Relaxed structures from a DFT study of O on C's site at the Si core of the Frank partial of vacancy type in SiC (P63mc)

They can include metastable forms and reference structures, such as a clean host or a free molecule. Learned potentials proposed many of the starting structures, and made any amorphous part.

The defect in the dipole's cell (C359OSi360, charge +2), relaxed in r2SCAN:
720
Lattice="15.9459 -19.0004 0.0069 16.0182 19.0004 0.1043 0 0 12.3107" pbc="T T T"
Si 19.471 -8.436 0.046
C 14.194 -6.488 0.048
C 21.251 -8.993 0.05
C 19.479 -6.543 0.068
Si 15.978 -5.933 0.065
Si 21.232 -5.87 0.071
C 16.027 -4.06 0.099
C 21.245 -3.99 0.088
C 10.708 -3.708 0.065
Si 17.785 -3.444 0.103
Si 12.545 -3.337 0.1
C 17.869 -1.566 0.14
Si 21.33 -0.982 0.113
O 21.099 0.844 0.081
C 8.99 2.864 0.118
C 19.506 3.395 0.148
Si 16.026 4.06 0.148
C 10.689 5.605 0.114
Si 7.117 5.746 0.065
C 21.279 5.83 0.114
C 16.011 5.929 0.121
Si 12.455 6.375 0.117
Si 17.766 6.573 0.114
C 7.126 7.656 0.063
C 12.467 8.254 0.096
C 17.769 8.46 0.091
Si 10.658 8.681 0.086
Si 15.99 9.079 0.09
C 10.661 10.565 0.065
C 12.691 -1.512 0.181
Si 10.978 -0.871 0.231
Si 16.121 -0.94 0.153
C 16.126 0.928 0.184
Si 14.383 1.55 0.203
Si 19.443 1.557 0.169
C 14.295 3.409 0.159
Si 10.732 3.745 0.152
Si 21.251 3.981 0.151
C 11.045 0.917 0.29
Si 9.222 1.023 0.397
Si 6.355 0.232 1.222
C 4.492 -0.357 1.345
C 7.997 -3.317 1.405
C 2.627 -2.901 1.445
Si 4.457 -2.305 1.418
Si 0.793 0.325 1.426
C 25.258 0.464 1.388
C 16.783 -16.752 1.47
C 18.618 -14.199 1.519
C 13.234 -14.037 1.502
Si 15.036 -13.486 1.513
Si 20.407 -13.518 1.547
C 15.041 -11.569 1.542
C 9.728 -11.1 1.52
Si 13.287 -10.821 1.535
C 7.943 -8.388 1.502
Si 11.513 -8.146 1.538
C 6.163 -5.675 1.477
Si 7.969 -5.222 1.462
C 30.892 -0.306 1.54
Si 27.206 0.532 1.493
C 6.35 2.286 1.478
Si 2.667 2.879 1.469
C 20.401 -11.586 1.573
Si 18.608 -10.996 1.56
C 18.597 -9.094 1.579
C 13.264 -8.93 1.554
C 23.923 -8.744 1.599
Si 16.829 -8.457 1.575
Si 22.117 -8.306 1.594
C 16.844 -6.564 1.6
C 22.115 -6.431 1.606
C 11.518 -6.265 1.555
Si 18.608 -5.938 1.61
Si 13.337 -5.833 1.589
Si 23.863 -5.71 1.598
C 18.647 -4.055 1.636
C 13.396 -3.983 1.634
C 23.838 -3.879 1.594
Si 15.177 -3.421 1.645
Si 20.392 -3.403 1.633
Si 9.815 -3.011 1.607
Si 25.499 -2.981 1.587
C 29.109 -2.933 1.569
Si 24.23 -1.106 1.555
C 27.369 2.522 1.57
Si 29.199 3.029 1.579
Si 8.038 3.307 1.631
Si 23.911 3.812 1.578
C 8.029 5.219 1.617
C 23.932 5.643 1.597
Si 25.761 6.009 1.605
Si 9.775 6.097 1.645
Si 20.414 6.509 1.645
C 9.796 7.982 1.627
Si 7.98 8.374 1.604
C 15.123 8.422 1.633
C 20.419 8.385 1.622
Si 23.994 8.727 1.61
Si 13.327 8.941 1.63
Si 18.654 9.079 1.625
C 13.319 10.841 1.608
C 18.642 10.974 1.607
Si 11.511 11.296 1.602
Si 22.201 11.418 1.603
Si 16.857 11.633 1.604
C 11.496 13.215 1.589
C 16.841 13.555 1.584
Si 13.219 14.085 1.582
Si 18.638 14.174 1.577
Si 14.974 16.754 1.557
C 15.277 -1.555 1.691
C 20.496 -1.505 1.664
Si 13.546 -0.917 1.718
Si 18.716 -0.947 1.682
C 18.729 0.922 1.722
Si 16.954 1.565 1.717
C 11.681 3.321 1.703
C 22.108 3.312 1.687
C 16.9 3.436 1.688
Si 13.408 3.991 1.693
Si 18.637 4.057 1.69
C 13.372 5.841 1.661
C 18.645 5.924 1.653
Si 15.122 6.538 1.656
C 9.95 -1.18 1.799
C 13.571 0.925 1.751
Si 11.827 1.506 1.804
C 8.765 -0.069 2.044
Si 22.384 1.601 2.205
C 7.282 -0.558 2.609
Si 7.179 -2.509 2.899
Si 3.567 0.306 2.917
Si 24.613 1.271 2.929
C 14.044 -16.69 3.009
Si 15.88 -16.095 3.016
C 15.915 -14.171 3.048
Si 12.392 -13.292 3.047
Si 8.846 -7.847 3.041
C 8.831 -5.95 3.018
Si 5.312 -4.946 3.008
C 5.345 -3.003 2.967
C 1.718 -0.324 2.955
C 3.587 2.238 2.999
Si 5.405 2.909 3.026
Si 17.716 -13.555 3.062
C 17.717 -11.635 3.092
C 12.383 -11.382 3.071
Si 15.943 -10.968 3.086
Si 21.264 -10.885 3.12
Si 10.639 -10.565 3.062
C 15.935 -9.072 3.107
C 21.251 -8.993 3.127
C 10.599 -8.677 3.07
Si 14.177 -8.366 3.1
Si 19.472 -8.435 3.124
Si 24.797 -8.041 3.139
C 14.195 -6.488 3.125
C 19.48 -6.542 3.145
C 24.797 -6.164 3.135
Si 15.979 -5.932 3.143
Si 21.232 -5.864 3.147
Si 10.659 -5.571 3.094
Si 26.522 -5.272 3.133
C 10.708 -3.708 3.142
Si 22.993 -3.319 3.139
C 26.49 -3.334 3.125
Si 28.163 -2.337 3.104
C 23.164 -1.41 3.119
C 28.064 -0.268 3.051
Si 29.972 0.358 3.079
C 24.719 3.105 3.114
Si 26.578 3.339 3.124
C 5.383 4.873 3.079
C 26.605 5.253 3.141
Si 7.117 5.746 3.143
Si 23.08 6.336 3.148
C 7.126 7.656 3.141
C 23.077 8.203 3.149
C 10.661 10.565 3.142
C 21.303 10.845 3.144
C 15.974 10.98 3.147
Si 14.174 11.551 3.143
Si 19.537 11.588 3.142
C 14.147 13.494 3.124
C 19.527 13.506 3.12
Si 15.929 14.188 3.119
C 15.902 16.117 3.098
Si 17.728 16.751 3.086
C 16.03 -4.059 3.177
C 21.25 -3.985 3.164
Si 17.789 -3.441 3.183
Si 12.546 -3.337 3.177
C 17.876 -1.563 3.218
Si 16.129 -0.939 3.23
Si 21.37 -0.927 3.23
C 8.99 2.864 3.196
C 14.297 3.409 3.235
C 19.494 3.422 3.229
Si 10.732 3.745 3.229
Si 21.238 3.997 3.243
Si 16.029 4.059 3.228
C 10.689 5.605 3.192
C 21.283 5.843 3.182
C 16.012 5.928 3.198
Si 12.455 6.375 3.195
Si 17.768 6.572 3.191
C 12.467 8.254 3.173
C 17.77 8.46 3.167
Si 10.658 8.681 3.163
Si 21.322 8.959 3.157
Si 15.99 9.079 3.167
C 12.691 -1.512 3.259
Si 10.978 -0.871 3.308
C 16.139 0.928 3.257
Si 14.391 1.55 3.277
Si 19.529 1.563 3.29
C 11.045 0.917 3.368
C 21.257 0.905 3.387
Si 9.222 1.023 3.474
Si 6.355 0.232 4.3
C 4.491 -0.357 4.423
C 16.784 -16.752 4.549
Si 7.968 -5.222 4.54
C 7.997 -3.317 4.483
C 2.626 -2.901 4.523
Si 4.456 -2.305 4.496
Si 0.793 0.325 4.505
C 25.301 0.446 4.479
Si 2.667 2.879 4.547
C 18.618 -14.199 4.597
C 13.236 -14.035 4.581
Si 15.037 -13.485 4.592
Si 20.407 -13.518 4.624
C 15.042 -11.568 4.62
C 9.731 -11.096 4.598
Si 18.608 -10.996 4.638
Si 13.288 -10.82 4.615
C 13.264 -8.93 4.632
C 7.944 -8.386 4.58
Si 11.513 -8.146 4.616
C 11.518 -6.265 4.633
C 6.163 -5.674 4.554
C 29.109 -2.933 4.647
Si 24.242 -1.115 4.633
C 30.894 -0.305 4.62
Si 27.226 0.528 4.583
C 6.349 2.286 4.556
Si 14.975 16.754 4.635
C 20.401 -11.586 4.65
C 18.597 -9.094 4.656
C 23.923 -8.744 4.677
Si 16.828 -8.458 4.653
Si 22.117 -8.306 4.67
C 16.843 -6.567 4.678
C 22.116 -6.432 4.682
Si 18.607 -5.94 4.688
Si 13.337 -5.833 4.667
Si 23.865 -5.715 4.677
C 18.645 -4.062 4.714
C 13.397 -3.983 4.711
C 23.844 -3.889 4.675
Si 15.178 -3.42 4.722
Si 20.391 -3.409 4.716
Si 9.815 -3.011 4.684
Si 25.503 -2.986 4.672
C 27.376 2.523 4.651
Si 29.202 3.031 4.66
Si 8.038 3.307 4.708
Si 23.89 3.814 4.676
C 8.029 5.219 4.694
C 23.937 5.651 4.674
C 13.373 5.841 4.738
C 18.643 5.93 4.733
Si 25.761 6.012 4.686
Si 9.775 6.097 4.722
Si 15.123 6.538 4.733
Si 20.414 6.51 4.725
C 9.796 7.982 4.705
Si 7.981 8.374 4.682
C 15.124 8.422 4.711
C 20.419 8.387 4.699
Si 23.996 8.729 4.689
Si 13.328 8.941 4.708
Si 18.654 9.079 4.702
C 13.319 10.841 4.685
C 18.641 10.974 4.684
Si 11.51 11.296 4.679
Si 22.201 11.418 4.681
Si 16.857 11.634 4.682
C 11.495 13.215 4.666
C 16.84 13.555 4.662
Si 13.219 14.086 4.66
Si 18.638 14.175 4.655
C 15.279 -1.554 4.766
C 20.492 -1.543 4.751
Si 13.548 -0.917 4.795
Si 18.729 -0.94 4.763
C 13.574 0.926 4.825
C 18.701 0.927 4.813
Si 16.957 1.563 4.802
C 11.681 3.321 4.78
C 16.898 3.437 4.768
C 22.101 3.355 4.772
Si 13.408 3.99 4.77
Si 18.635 4.061 4.77
C 9.949 -1.18 4.876
Si 11.829 1.506 4.88
Si 22.198 1.516 4.993
C 8.764 -0.069 5.122
C 7.282 -0.559 5.687
Si 24.51 1.275 5.947
C 5.345 -3.003 6.045
Si 7.179 -2.509 5.977
C 1.717 -0.324 6.034
Si 3.567 0.306 5.996
C 14.045 -16.69 6.089
Si 15.88 -16.096 6.094
C 15.915 -14.171 6.126
Si 17.716 -13.555 6.14
Si 12.388 -13.294 6.125
C 12.383 -11.383 6.149
Si 10.639 -10.565 6.14
C 10.599 -8.677 6.149
Si 8.846 -7.847 6.119
C 8.831 -5.949 6.096
Si 5.312 -4.946 6.085
C 28.072 -0.27 6.135
C 3.587 2.238 6.077
Si 5.405 2.909 6.104
C 17.717 -11.635 6.17
Si 15.943 -10.969 6.164
Si 21.264 -10.885 6.198
C 15.934 -9.073 6.185
C 21.252 -8.994 6.205
Si 14.177 -8.366 6.178
Si 19.472 -8.436 6.202
Si 24.798 -8.043 6.218
C 14.194 -6.488 6.203
C 19.48 -6.545 6.223
C 24.799 -6.168 6.215
Si 15.978 -5.932 6.22
Si 21.233 -5.87 6.226
Si 10.659 -5.571 6.172
Si 26.523 -5.274 6.213
C 21.252 -3.998 6.244
C 10.708 -3.708 6.22
Si 22.991 -3.323 6.213
C 26.494 -3.338 6.208
Si 28.164 -2.338 6.184
C 23.158 -1.418 6.191
Si 29.973 0.357 6.16
C 24.702 3.093 6.188
Si 26.557 3.331 6.2
C 5.383 4.873 6.156
C 26.603 5.248 6.218
Si 7.117 5.746 6.22
Si 23.076 6.338 6.224
C 7.126 7.656 6.219
C 23.077 8.206 6.226
C 17.769 8.463 6.246
Si 10.659 8.68 6.241
Si 21.322 8.959 6.235
Si 15.99 9.08 6.245
C 10.662 10.564 6.22
C 21.303 10.846 6.222
C 15.974 10.981 6.225
Si 14.174 11.552 6.221
Si 19.537 11.588 6.219
C 14.146 13.494 6.202
C 19.527 13.506 6.198
Si 15.929 14.188 6.197
C 15.901 16.118 6.177
Si 17.728 16.751 6.164
C 16.029 -4.06 6.254
Si 17.789 -3.442 6.259
Si 12.546 -3.337 6.254
C 17.873 -1.565 6.294
C 12.691 -1.511 6.335
Si 16.128 -0.938 6.307
Si 21.36 -0.925 6.3
C 16.128 0.928 6.338
C 8.99 2.864 6.273
C 14.295 3.409 6.314
C 19.496 3.42 6.307
Si 10.733 3.745 6.306
Si 21.248 3.995 6.309
Si 16.028 4.059 6.304
C 10.689 5.604 6.269
C 21.279 5.849 6.264
C 16.012 5.929 6.276
Si 12.456 6.375 6.272
Si 17.768 6.575 6.269
C 12.468 8.253 6.251
Si 10.979 -0.871 6.385
C 11.045 0.917 6.443
Si 14.387 1.55 6.356
Si 19.538 1.553 6.366
C 21.278 0.908 6.463
Si 9.223 1.024 6.551
Si 6.355 0.232 7.377
C 4.492 -0.357 7.501
C 25.264 0.456 7.526
C 16.784 -16.752 7.627
C 6.163 -5.675 7.632
Si 7.968 -5.223 7.617
C 7.997 -3.317 7.561
C 2.627 -2.901 7.601
Si 4.457 -2.305 7.573
Si 0.792 0.325 7.585
Si 27.198 0.532 7.649
C 6.35 2.286 7.634
Si 2.667 2.879 7.625
C 18.618 -14.199 7.675
C 13.233 -14.037 7.658
Si 15.035 -13.487 7.669
Si 20.407 -13.518 7.702
C 15.041 -11.569 7.698
C 20.401 -11.586 7.728
C 9.73 -11.098 7.674
Si 18.608 -10.997 7.716
Si 13.287 -10.821 7.692
C 18.597 -9.095 7.734
C 13.264 -8.931 7.71
Si 16.828 -8.459 7.73
C 7.944 -8.387 7.658
Si 22.117 -8.308 7.749
Si 11.513 -8.146 7.695
C 11.517 -6.266 7.711
Si 13.336 -5.833 7.744
Si 25.5 -2.983 7.748
C 29.108 -2.933 7.728
Si 24.232 -1.112 7.7
C 30.891 -0.306 7.701
C 27.367 2.521 7.727
Si 29.195 3.029 7.736
Si 23.881 3.809 7.743
C 23.933 5.648 7.749
C 11.494 13.215 7.746
C 16.84 13.555 7.739
Si 13.218 14.086 7.739
Si 18.638 14.174 7.732
Si 14.973 16.754 7.714
C 23.924 -8.745 7.756
C 16.842 -6.568 7.756
C 22.116 -6.435 7.762
Si 18.606 -5.942 7.764
Si 23.864 -5.715 7.754
C 18.643 -4.065 7.791
C 13.395 -3.984 7.789
C 23.842 -3.89 7.753
Si 15.176 -3.421 7.798
Si 20.39 -3.413 7.789
Si 9.815 -3.011 7.762
C 15.275 -1.555 7.843
C 20.486 -1.548 7.828
Si 18.725 -0.944 7.835
Si 8.038 3.307 7.786
C 16.896 3.437 7.845
Si 13.407 3.991 7.848
Si 18.635 4.059 7.838
C 8.029 5.219 7.772
C 13.372 5.841 7.816
C 18.642 5.929 7.812
Si 25.757 6.009 7.76
Si 9.776 6.096 7.8
Si 15.123 6.538 7.811
Si 20.413 6.511 7.8
C 9.796 7.982 7.782
Si 7.981 8.373 7.76
C 15.124 8.422 7.789
C 20.418 8.388 7.779
Si 23.995 8.728 7.766
Si 13.328 8.941 7.785
Si 18.654 9.079 7.781
C 13.319 10.841 7.763
C 18.641 10.975 7.762
Si 11.51 11.296 7.757
Si 22.201 11.417 7.759
Si 16.857 11.634 7.76
Si 13.545 -0.917 7.871
C 13.568 0.925 7.903
C 18.696 0.923 7.891
Si 16.952 1.563 7.875
C 11.68 3.321 7.858
C 22.094 3.356 7.851
C 9.95 -1.18 7.954
Si 11.825 1.506 7.958
Si 22.175 1.516 8.04
C 8.765 -0.069 8.199
C 7.283 -0.558 8.764
Si 24.483 1.281 8.994
C 5.345 -3.003 9.123
Si 7.179 -2.509 9.054
C 1.718 -0.325 9.112
Si 3.568 0.306 9.073
C 14.04 -16.691 9.165
Si 15.878 -16.096 9.171
C 15.913 -14.172 9.204
Si 17.715 -13.555 9.218
Si 12.385 -13.295 9.202
C 17.716 -11.636 9.248
C 12.381 -11.384 9.227
Si 15.942 -10.97 9.242
Si 10.637 -10.568 9.217
C 10.598 -8.679 9.227
Si 8.846 -7.848 9.197
C 8.831 -5.95 9.175
Si 10.659 -5.571 9.249
Si 5.312 -4.946 9.163
C 28.043 -0.268 9.212
Si 29.963 0.358 9.238
C 3.587 2.238 9.155
Si 5.405 2.909 9.181
C 5.383 4.873 9.234
Si 17.728 16.751 9.242
Si 21.264 -10.886 9.276
C 15.934 -9.074 9.263
C 21.252 -8.994 9.283
Si 14.177 -8.367 9.255
Si 19.472 -8.437 9.279
Si 24.797 -8.041 9.297
C 14.193 -6.489 9.281
C 19.479 -6.546 9.301
C 24.796 -6.164 9.296
Si 15.977 -5.933 9.297
Si 21.233 -5.872 9.303
Si 26.521 -5.272 9.292
C 16.026 -4.061 9.332
C 21.25 -3.998 9.321
C 10.708 -3.708 9.298
Si 17.785 -3.446 9.332
Si 12.545 -3.337 9.332
Si 22.988 -3.323 9.287
C 26.487 -3.336 9.288
Si 28.157 -2.335 9.262
C 23.15 -1.421 9.266
C 24.697 3.094 9.259
Si 26.55 3.329 9.273
C 26.6 5.246 9.295
C 10.689 5.605 9.347
Si 7.117 5.746 9.298
C 21.277 5.843 9.345
Si 23.074 6.332 9.298
Si 12.455 6.375 9.35
Si 17.768 6.573 9.346
C 7.126 7.655 9.296
C 23.076 8.201 9.304
C 12.467 8.254 9.329
C 17.769 8.461 9.325
Si 10.658 8.681 9.319
Si 21.321 8.958 9.313
Si 15.99 9.079 9.323
C 10.661 10.565 9.298
C 21.303 10.845 9.3
C 15.974 10.98 9.302
Si 14.174 11.551 9.298
Si 19.537 11.588 9.297
C 14.147 13.493 9.28
C 19.527 13.506 9.276
Si 15.929 14.187 9.275
C 15.902 16.117 9.255
C 17.866 -1.569 9.367
C 12.691 -1.512 9.413
Si 16.121 -0.94 9.382
Si 21.356 -0.929 9.362
C 16.12 0.927 9.411
Si 14.381 1.55 9.431
Si 19.525 1.553 9.432
C 8.99 2.864 9.351
C 14.294 3.409 9.392
C 19.49 3.417 9.382
Si 10.732 3.745 9.384
Si 21.24 3.99 9.376
Si 16.027 4.059 9.379
C 16.011 5.929 9.354
Si 10.978 -0.871 9.463
C 11.044 0.917 9.523
C 21.267 0.905 9.536
Si 9.222 1.024 9.629
Si 6.355 0.232 10.455
C 7.997 -3.317 10.638
C 4.492 -0.357 10.578
C 25.207 0.481 10.615
C 16.783 -16.752 10.704
C 13.231 -14.039 10.736
Si 15.034 -13.487 10.747
C 7.943 -8.389 10.736
C 6.163 -5.675 10.71
Si 7.968 -5.223 10.695
C 2.627 -2.902 10.678
Si 4.457 -2.305 10.651
Si 0.792 0.325 10.66
Si 27.175 0.541 10.73
C 6.35 2.286 10.711
Si 2.667 2.879 10.702
C 18.618 -14.199 10.752
Si 20.407 -13.518 10.78
C 15.04 -11.57 10.775
C 20.401 -11.586 10.806
C 9.725 -11.104 10.752
Si 18.607 -10.997 10.793
Si 13.286 -10.822 10.769
C 18.597 -9.095 10.812
C 13.264 -8.931 10.787
C 23.923 -8.744 10.833
Si 16.828 -8.459 10.808
Si 22.117 -8.306 10.827
Si 11.513 -8.147 10.772
C 16.841 -6.567 10.833
C 22.115 -6.432 10.841
C 11.518 -6.266 10.789
Si 18.605 -5.943 10.841
Si 13.336 -5.833 10.822
Si 23.862 -5.709 10.836
C 23.836 -3.877 10.836
Si 9.815 -3.011 10.84
Si 25.498 -2.979 10.83
C 29.107 -2.933 10.803
Si 24.223 -1.108 10.77
C 30.89 -0.306 10.776
C 27.362 2.52 10.802
Si 29.192 3.027 10.812
Si 23.884 3.794 10.818
C 8.029 5.219 10.85
C 23.924 5.633 10.828
Si 25.754 6.002 10.837
Si 7.981 8.373 10.838
Si 23.993 8.725 10.843
C 13.319 10.841 10.841
C 18.642 10.974 10.84
Si 11.51 11.296 10.835
Si 22.201 11.417 10.836
Si 16.858 11.633 10.837
C 11.495 13.214 10.823
C 16.841 13.555 10.817
Si 13.219 14.086 10.815
Si 18.638 14.174 10.81
Si 14.973 16.754 10.79
C 18.64 -4.064 10.868
C 13.396 -3.983 10.867
Si 15.176 -3.421 10.876
Si 20.385 -3.42 10.862
C 15.276 -1.555 10.922
C 20.475 -1.545 10.897
Si 18.704 -0.953 10.907
Si 16.93 1.563 10.946
Si 8.038 3.307 10.864
C 11.68 3.321 10.936
C 22.078 3.323 10.937
C 16.896 3.437 10.924
Si 13.407 3.991 10.926
Si 18.635 4.058 10.909
C 13.372 5.841 10.894
C 18.643 5.925 10.892
Si 9.775 6.097 10.878
Si 15.122 6.538 10.889
Si 20.414 6.506 10.879
C 9.796 7.982 10.86
C 15.123 8.422 10.866
C 20.419 8.384 10.858
Si 13.327 8.941 10.863
Si 18.654 9.078 10.859
C 9.95 -1.18 11.032
Si 13.545 -0.917 10.95
C 13.569 0.926 10.983
C 18.675 0.917 10.955
Si 11.826 1.506 11.037
Si 22.153 1.503 11.083
C 8.765 -0.069 11.277
C 7.283 -0.558 11.842
Si 7.179 -2.509 12.132
Si 24.46 1.275 12.134
C 14.041 -16.691 12.241
Si 15.879 -16.096 12.248
Si 5.312 -4.946 12.241
C 5.345 -3.003 12.2
C 1.718 -0.324 12.188
Si 3.568 0.306 12.15
C 3.587 2.238 12.232
C 15.913 -14.172 12.281
Si 17.715 -13.555 12.295
Si 12.385 -13.297 12.279
C 17.716 -11.635 12.325
C 12.38 -11.386 12.304
Si 15.943 -10.969 12.319
Si 10.636 -10.568 12.293
C 15.934 -9.073 12.34
C 10.598 -8.679 12.304
Si 14.177 -8.366 12.333
Si 8.846 -7.848 12.274
C 8.831 -5.95 12.252
Si 10.659 -5.571 12.327
Si 28.16 -2.337 12.337
C 28.049 -0.268 12.282
Si 29.966 0.358 12.311
Si 5.405 2.909 12.259
C 24.697 3.086 12.338
Si 26.554 3.325 12.349
C 5.383 4.872 12.312
C 15.902 16.117 12.331
Si 17.728 16.751 12.319
Si 21.264 -10.885 12.353
Si 24.797 -8.041 12.373
C 24.798 -6.164 12.371
Si 26.523 -5.274 12.368
Si 22.98 -3.317 12.371
C 26.491 -3.337 12.361
C 23.127 -1.366 12.35
C 26.598 5.243 12.373
Si 23.076 6.33 12.377
C 23.075 8.198 12.382
Si 21.321 8.959 12.391
C 21.303 10.845 12.377
C 15.974 10.98 12.38
Si 14.174 11.551 12.376
Si 19.537 11.588 12.375
C 14.147 13.494 12.357
C 19.528 13.506 12.353
Si 15.93 14.187 12.352
